Computed values

Task: estimate the transition-state theory on r²SCAN+rVV10 result for the reaction O-H* + Mo(cht)(CO)3 → O-Mo(CO)3(cht·H)* (Mo(cht)(CO)3 = tricarbonyl(cycloheptatriene)molybdenum) at a full inhibitor layer of (dimethylamino)trimethylsilane (bound by SiMe3(NMe2) + H* → SiC3H9* + C2H7N; 2.8 per nm²), less one molecule per cell, on a-SiO2 with a surface OH coverage of 4.1 per nm² (1.45 nm² cell, gas at 10 Pa) (remark: not checked against measurements; from a constrained structure, not a true saddle; one patch of a glass that a learned potential made; the slab has a lower form; with estimated vibrations).
Answer: Arrhenius activation energy of the surface reaction starting from the adsorbed state at 250 °C 1.32 eV, log10 of the first-order pre-exponential factor for reaction of the adsorbed species in s⁻¹ at 250 °C 12.6, log10 of the surface reaction rate constant relative to the adsorbed state, k in s⁻¹, T = 250 °C -0.1, log10 of the rate constant of the reverse reaction in s⁻¹ at 250 °C 4.8 and log10 of the site-normalized forward reaction rate in s⁻¹ at 250 °C, treating the reaction as irreversible -7.7